{"compound": "one Cl atom replacing one O atom in a-InGaZnO4 at a reduced density of 5.24 g/cm³", "system": "charge +1, as a chloride ion, with Cl bonded to Zn at 2.39 Å, Zn at 2.54 Å, In at 2.55 Å", "method": "r2SCAN", "remark": "a learned potential made the glass", "harmonic wavenumber of the highest localised defect vibration (host immobilised) [cm^-1]": 261, "AIM charge q(Cl) of that atom [e]": -0.62}
{"compound": "amorphous In-Ga mixed oxide with a molar In-to-Ga ratio of 2:1", "system": "In atom (bonded to 5 O; to 6 O without the defect; 2.69 Å from the defect) at an O vacancy (charge +2; the missing O was bonded to 2 In and 2 Ga; nearest metals Ga at 2.2 Å, In at 2.6 Å, In at 2.7 Å, Ga at 2.7 Å and Ga at 3.4 Å)", "method": "HSE06 on r²SCAN geometries", "remark": "such values missed their lab check, which had only other elements; a learned potential made the glass", "¹¹⁵In NQCC (C_Q) [MHz]": -199}
{"compound": "borophosphosilicate glass with three B and two P to 14 Si (modelled as Si28B6P4O75)", "system": "reaction P=O + HF → P(F)-OH of one molecule with one P=O bond, at one 1.45 Å bond picked for a low transition state, with the attacked P bonded to 4 O, and the double bond's O to 1 P", "method": "r²SCAN on r²SCAN+rVV10 geometries", "remark": "barely checked against measurements; the glass is a bond-switching model; other bonds change too; probably about 0.2 eV too low, to judge by coupled cluster on molecules; the highest of 2 saddles; a higher saddle may lie on the way", "ΔE‡ (relative to the separated gas molecule and glass) [eV]": 0.24, "barrier to reaction from the molecule's energetically most favourable state beside the bond [eV]": 0.79}
{"compound": "a free-standing (001) film of 2 cation layers cut from polar orthorhombic (Pca21) ZrO2", "system": "polar axis c, in-plane lattice relaxed, with areas as cut, bare, faces named by its polarization as cut", "method": "HSE06 on r²SCAN+rVV10 geometries", "remark": "not checked against measurements; the film left that phase as it relaxed, and what it became depends on the search", "surface excess energy per unit area relative to the parent crystal, averaged over both sides [J/m^2]": 0.610, "energy with respect to the bulk monoclinic (P21/c) phase [meV per cation]": 571.0, "electron potential energy in vacuum outside the positive polar surface minus that outside the negative one [eV]": 0.00}
{"compound": "threefold-coordinated Ga atom with one dangling bond and three N neighbours, near the interface between Si3N4 and the polar faces of Al0.25Ga0.75N", "system": "0.6 Å into the Al0.25Ga0.75N from interface 1, the metal face, (0001), of Al0.25Ga0.75N against Si3N4, total charge 0, reaction: Ga-H + H′2 → Ga-H′ + HH′", "method": "r2SCAN", "remark": "one path at one site in one model; the bonds that change differ from those named; only H's modes are counted; not checked against measurements", "ZPE correction to the forward barrier (H) [eV]": 0.013, "zero-point energy correction to the forward activation energy, with deuterium [eV]": 0.009, "ZPVE correction to the reverse reaction barrier with H [eV]": 0.014, "zero-point shift of the backward barrier, ²H [eV]": 0.010, "zero-point energy of the products minus that of the reactants, with hydrogen [eV]": -0.001, "ΔE_ZPE (reaction, D) [eV]": 0.000}
{"compound": "anatase TiO2 with 1 Ca for Ti and 2 interstitial H in 16 formula units", "system": "lowest arrangement found, stress-free, space group C2, the ideal anatase cell's axes a ≤ b, single domain at 0 K and fixed strain", "method": "LDA", "remark": "the same calculation in r2SCAN+rVV10 missed its lab check", "min. principal dielectric constant (static)": 24.7, "median eigenvalue of the static permittivity tensor εs": 42.5, "static dielectric constant εs (largest principal component)": 44.4}
{"compound": "amorphous InGaZnO_x (In/Ga/Zn molar ratio 5/1/6)", "system": "Ga atom (neighbours O at 1.79, 1.84, 1.85 and 1.90 Å; nearest metal Zn at 2.79 Å), quenched sample no. 2, free of defects", "method": "LAK ΔSCF on r²SCAN geometries", "remark": "not checked against measurements; a learned potential made the glass", "Ga 2p chemical shift in binding energy, referenced to the average of all Ga sites in the defect-free film [eV]": -0.17}
{"compound": "zinc oxide (ZnO)", "system": "Li_i–Mg_Zn complex, charge +1, atom: Li with 3 O at 1.92 to 1.93 Å and 6 Zn at 2.39 to 2.48 Å, part of the defect", "method": "HSE06 ΔSCF on r²SCAN geometries", "remark": "such values missed their lab check, which had only other elements", "Li 1s binding energy minus that of lithium substituting for zinc in charge state -1 [eV]": 2.71}
{"compound": "(-111) twin boundary in monoclinic HfO2", "method": "r2SCAN", "shortest Hf–Hf interatomic distance [Å]": 3.26, "minimum interatomic distance between Hf and O [Å]": 1.99, "shortest O–O interatomic distance [Å]": 2.40}
{"compound": "F/SiO2(0001) (α-quartz, F coverage 9.7 nm⁻²)", "system": "etch step (*O)2SiF2 + CHF3(g) → (*O)SiF3 + *OCHF2 (CHF3 breaking the Si-O back bond), periodic slab with a lateral area of 1.44 nm²", "method": "transition-state theory on RPBE//r²SCAN+rVV10", "remark": "r2SCAN+rVV10 missed its lab check on barriers", "log10(r/s⁻¹) for barrier crossing per vacant site from the gas at 1 Torr and 25 °C": -62.3, "log10(r/s⁻¹) for barrier crossing per vacant site from the gas at 1 Torr and 250 °C": -35.2, "log10(r/s⁻¹) for barrier crossing per vacant site from the gas at 1 Torr and 600 °C": -20.6}
{"compound": "ZrO2:Ti (Pca2₁, Ti on 6.25% of cation sites)", "system": "Zr30Ti2O64 SQS (one configuration), (111) film strained biaxially by 0%, collective polarization reversal, anions crossing the cation planes, Pbcm-mediated", "method": "r²SCAN+rVV10", "V‡ per cation site [Å3]": 33.02, "calculated E_gap (at the transition state) [eV]": 3.54}
{"compound": "Sc-substituted polar orthorhombic HfO2 with Sc on 6.25% of cation sites and 1.56% of the O sites vacant to compensate it", "system": "zero external stress, single Hf30Sc2O63 SQS cell, concerted ferroelectric switching by O migration across the cation layers via Pbcm", "method": "LDA", "remark": "the same calculation in r2SCAN+rVV10 missed its lab check; real films switch at far lower fields", "intrinsic Ec from the steepest slope of the path (forward) [MV/cm]": 19.6, "intrinsic Ec from the steepest slope of the path (backward) [MV/cm]": 19.4}
{"compound": "clean CuO(111) surface", "system": "reaction Cu(hfac)* + Hhfac(g) → Cu(hfac)2* + H* (on O) at a top Cu atom (originally bonded to 3 O), lateral cell area of 1.39 nm²", "method": "rev-vdW-DF2//r²SCAN+rVV10", "remark": "not checked against measurements; a state may be metastable; crowded by its periodic images; its electronic state is in doubt; r2SCAN+rVV10 distorts this crystal's cell", "reaction energy of the ligand's uptake [eV]": -0.85}
{"compound": "dicobalt hexacarbonyl tert-butylacetylene adsorbed on amorphous Al2O3 with 7.2 OH per nm²", "system": "adsorbed without dissociation, 0.45/nm²", "method": "r²SCAN+rVV10", "remark": "one small patch, and a learned potential made the glass; the surface is metastable, as it has a lower form", "surface deformation energy [eV]": 0.06, "deformation energy of the adsorbate [eV]": 0.08, "ΔE_int of the deformed adsorbate and slab [eV]": -1.27, "adsorption energy contribution from nonlocal vdW correlation [eV]": -0.76}
{"compound": "amorphous In-Ga mixed oxide with a molar In-to-Ga ratio of 1:2", "system": "In atom (neighbours O at 2.05, 2.11, 2.13, 2.13, 2.16 and 2.39 Å; nearest metal Ga at 3.10 Å; 4.7 Å from the defect) at an O vacancy holding one H (charge 0; as H on metal; the missing O was bonded to 2 In and 1 Ga; nearest metals Ga at 1.8 Å, In at 2.2 Å, In at 2.3 Å, Ga at 3.0 Å and Ga at 3.4 Å)", "method": "HSE06 on r²SCAN geometries", "remark": "a learned potential made the glass; this form is never the stable one in HSE06", "s contribution to the local spin moment in the PAW sphere [electrons]": 0.002, "np↑ − np↓ within the atomic PAW sphere [electrons]": 0.001, "d component of the site-projected spin magnetisation (PAW sphere) [electrons]": 0.001}
{"compound": "hexagonal vanadium aluminum carbide (V2AlC)", "space_group": "P6_3/mmc", "system": "one H atom captured by the C monovacancy", "method": "RPBE on rescaled r²SCAN geometries", "remark": "not checked against measurements", "log₁₀(N_vac/N_host) for a trapped H fraction of 0.5 at T = 100 °C": -15.8, "log₁₀(N_vac/N_host) for a trapped H fraction of 0.5 at T = 400 °C": -8.8, "log₁₀(N_vac/N_host) for a trapped H fraction of 0.5 at T = 800 °C": -5.6}